First-principles data

transition-state theory on PBEsol with r2SCAN+rVV10's prefactor gives one Cu adatom on Cu(100) with substitutional Pt at x = 0.25 in the first atomic layer (remark: not checked against measurements; the added element's arrangement is assumed) a per-path rate constant for hopping in the lowest-barrier direction at 25 °C of 100 s⁻¹, a per-path rate constant for hopping in the lowest-barrier direction at 100 °C of 14000 s⁻¹, a per-path rate constant for hopping in the lowest-barrier direction at 250 °C of 3.5e+06 s⁻¹ and a per-path rate constant for hopping in the lowest-barrier direction at 400 °C of 7.7e+07 s⁻¹.
transition-state theory on RPBE predicts that a ruthenium adatom on cobalt (10-10) (remark: the same calculation in r2SCAN+rVV10 missed its lab check on barriers; only a scale, as the barrier is under 3 kT) has a per-path rate constant for hopping in the lowest-barrier direction at 100 °C of 2.1e+11 s⁻¹, a per-path rate constant for hopping in the lowest-barrier direction at 250 °C of 4.3e+11 s⁻¹ and a per-path rate constant for hopping in the lowest-barrier direction at 400 °C of 6.5e+11 s⁻¹.